Task: estimate the PBEsol on HSE06 geometries result for F on O's site next to a vacancy of O in hexagonal La2O3 [P-3m1] (charge -2, spin 3/2, on the O site with 6 La at a mean 2.73 Å and the O site with 4 La at a mean 2.39 Å, about Cs symmetry, nucleus: La with 6 O at 2.31 to 2.73 Å and 1 F at 2.96 Å, 3.83 Å from the atom with the most spin) (remark: hardly checked against measurements for such a metal; the ground state is unsure; the orbital term is left out, and may be large; the isotropic part lacks core polarization).
Answer: A_iso(¹³⁹La) 65.8 MHz and ¹³⁹La dipolar hyperfine term A_dip (A∥ = A_iso + 2A_dip) 7.40 MHz